{"compound": "clean (110) facet of W", "system": "reaction SiH3(NSi2H6) → SiH2(NSi2H6)* + H* at a full inhibitor layer of butanethiol (bound by BuSH → C4H9S* + ½ H2; 6.1 per nm²), less one molecule per cell,, in-plane cell area 1.48 nm², pressure of the gas 10 Pa", "method": "transition-state theory on optB88-vdW//r²SCAN+rVV10", "remark": "not checked against measurements; from a constrained structure, not a true saddle; other bonds change too; the reference layer relaxed to a lower form; the top may be a constrained point on the way into the layer; with estimated vibrations", "log10(net TOF / s⁻¹) at 150 °C, without competing reactions": 1.9, "log10(net TOF / s⁻¹) at 250 °C, without competing reactions": 1.6, "log10(net TOF / s⁻¹) at 350 °C, without competing reactions": 1.4}
{"compound": "a-Al₂O₃ with a surface OH coverage of 7.2 per nm²", "system": "reaction [C6H5N]H* + MoO2(acac)2 → [C6H5N]MoO2(acac)* + Hacac (MoO2(acac)2 = bis(acetylacetonato)dioxomolybdenum) at a full inhibitor layer of aniline (bound by aniline + OH* → C6H6N* + H2O; 4.5 per nm²), in-plane cell area 1.11 nm², pressure of the gas 10 Pa", "method": "transition-state theory on HSE06-D3(BJ)//r²SCAN+rVV10", "remark": "not checked against measurements; crowded by its periodic images; from a constrained structure, not a true saddle; one patch of a glass that a learned potential made; the final products' energy is unknown; the slab has a lower form; with estimated vibrations", "log10(net TOF / s⁻¹) at 150 °C, without competing reactions": -51.1, "log10(net TOF / s⁻¹) at 250 °C, without competing reactions": -42.2, "log10(net TOF / s⁻¹) at 350 °C, without competing reactions": -36.1}